We ran r2SCAN on HfAl2F8 [C2/m] (-2% biaxial strain in the (010) plane) (remark: doubtful) and found that its electron effective mass is 6.29 electron masses.

When Rb2PbTe2 [#72] (+1.5% biaxial strain in the (001) plane) is calculated with ωB97X, the computed band gap is 5.4 eV.

We ran PBEsol on Sr2LaTaO6 [#12] and found that its formation energy is -3.2 eV per atom.

We ran r2SCAN on NbB2 [P6/mmm] (on the lattice of WB2) and found that its density of states within about 0.2 eV of the Fermi level is 0.324 states/eV per atom, its mean Fermi velocity is 9.018 10⁵ m/s, its shear modulus (Hill average) is 227.9 GPa, its Young's modulus (Hill average) is 565.2 GPa, its elastic constant C11 is 734.5 GPa and its elastic constant C12 is 136.9 GPa. As measured, unstrained NbB2 (hexagonal, P6/mmm) has a Young's modulus of 650 GPa.

We ran PBEsol on Cr6Al2GaB6 [C2/m] (+3% biaxial strain in the (100) plane, other dimensions held) and found that its density of states within about 0.4 eV of the Fermi level is 0.630 states/eV per atom, its energy relative to the unstrained cell is 27.26 meV/atom and its mean in-plane stress, positive in tension is 15.16 GPa.

When Cu3AlGa2Te6 [#157] is calculated with r2SCAN, the lattice constant a is 7.384 Å, the lattice constant c is 7.009 Å, the density is 5.633 g/cm³ and the mean distance to the nearest neighbour is 2.568 Å.

We ran PBEsol on Pt2CuZn [Fm-3m] and found that its density of states within about 0.2 eV of the Fermi level is 0.178 states/eV per atom, its mean Fermi velocity is 9.598 10⁵ m/s, its shear modulus (Hill average) is 64.95 GPa, its Young's modulus (Hill average) is 177.2 GPa, its energy relative to the I4/mmm structure is 5.99 meV/atom and its Poisson's ratio (Hill average) is 0.364.

We ran WC on AuSnP [C2] (on the lattice of AuSnAs) and found that its computed band gap is 0.0 eV.

We ran SG4 on Ti3Fe2Pd [#123] (+1% biaxial strain in the (001) plane) and found that its density of states within about 0.2 eV of the Fermi level is 0.760 states/eV per atom, its energy relative to the unstrained cell is 2.423 meV/atom and its mean in-plane stress, positive in tension is 2.575 GPa.

When ordered Mg0.6Hg0.4Se [#160] is calculated with PBEsol, the volume is 27 Å³ per atom.

We ran HSE06 on Cd2FeHgTe4 [Pmm2] (+1.5% uniaxial strain along [010]) and found that its magnetic moment is 0.0 μB per atom.

We ran BLYP on MgB2GeO6 [#148] and found that its volume is 9 Å³ per atom.

We ran DD-r2SCANH on C16H48Ge4Ga2P2 [#2] and found that its computed band gap is 6.8 eV.

When NbSe [#194] is calculated with HSE06, the computed band gap is 0.0 eV.

We ran r2SCAN on La2SbS [#74] (on the lattice of La2SbSe) and found that its density of states within about 0.4 eV of the Fermi level is 0.443 states/eV per atom.

When Y3Rh2ZnIn3 [#189] is calculated with r2SCAN, the formation energy is -0.7 eV per atom.